Computed values

According to rev-vdW-DF2, the band of the symmetric Hf-O stretch of O bonded to C and Hf (mixed with the O-C stretch of CH3 bonded to O; one mode per cell) at the reacting site before the step O-Hf(OMe)3* + H2O → O-Hf(OH)(OMe)2* + MeOH (earlier: Hf(OMe)4 monomer binds at O-H and loses OMe as MeOH) on hydroxylated α-cristobalite SiO2(101) (single silanols, 4.9 OH/nm²) (in-plane cell area of 1.6 nm²) (remark: such values missed their lab check in r2SCAN+rVV10; less sure, as it couples to atoms that were held) has a harmonic wavenumber of 494 cm-1.
According to r2SCAN with half a core hole, an O atom (of a hydroxyl; neighbours Ga at 1.95 Å (which has 4 O), Ga at 1.99 Å (5 O); H at 0.977 Å; 0.98 Å from the defect) at interstitial H (charge +1; as a hydroxyl; nearest metals Ga at 2.5 Å, Ga at 2.5 Å, Zn at 2.6 Å, Zn at 2.9 Å and Ga at 3.1 Å) in amorphous gallium-zinc oxide (5:1 Ga:Zn) (broadening = 1 eV, energy calibrated to expt. ZnO peak) (remark: such values missed their lab check; a learned potential made the glass) has an onset of the O K-edge absorption (where the cross-section reaches 0.25 Mb) of 534.29 eV, a centroid of the O K-edge absorption (over 528 to 548 eV) of 540.14 eV, a peak energy of the O K-edge absorption (1st of 2 peaks) of 536.3 eV and a peak energy of the O K-edge absorption (2nd of 2 peaks) of 539.5 eV.
At the collision-limit rate theory on PBE0-D3(BJ)//ωB97X-D3(BJ) level, the gas-phase ligand exchange Ta(CH3)Cl4 + Al(CH3)3 → Ta(CH3)2Cl3 + Al(CH3)2Cl (remark: not checked against measurements; no saddle was found, and the real rate may be far lower) shows a log10 of an upper bound on the rate constant in cm³ molecule⁻¹ s⁻¹ (100 °C, high-pressure limit) of -9.5, a log10 of an upper bound on the rate constant in cm³ molecule⁻¹ s⁻¹ (200 °C, high-pressure limit) of -9.5, a log10 of an upper bound on the rate constant in cm³ molecule⁻¹ s⁻¹ (300 °C, high-pressure limit) of -9.5 and a log10 of an upper bound on the rate constant in cm³ molecule⁻¹ s⁻¹ (400 °C, high-pressure limit) of -9.4.
According to rev-vdW-DF2, the reaction HCOOH* → HCOO* + H* on Rh(211) precovered with 1.7 hfac per nm² (1.78 nm² cell, hfac: hexafluoroacetylacetonate) (remark: the layer has a lower arrangement that the search missed; the search may have missed a lower arrangement of the layer) has a O-H distance in the transition state (breaking bond) of 1.39 Å, a magnitude of the transition state's imaginary frequency (rigid slab) of 949 cm-1, a net Bader charge on the adsorbate in the transition state of -0.23 e and a zero-point correction to the forward barrier of -0.23 eV.